| formula | symmetry | case | method | calculated direct band gap [eV] |
|---|---|---|---|---|
| ZrSnO4 | P-3m1 | +1.5% biaxial strain in the (0001) plane, other dimensions held | HSE06@PBE | 3.424 |
| strontium barium magnesium antimonide SrBaMg₄Sb₄ | P2/m, No. 10 | - | r2SCAN+rVV10 | 1.152 |
| SnSi₃O₈ | Immm, No. 71 | -3% (001) biaxial strain | HSE06@PBE | 6.038 |
| cadmium zinc telluride CdZn₃Te₄ | P3m1, No. 156 | - | HSE06@PBE | 1.534 |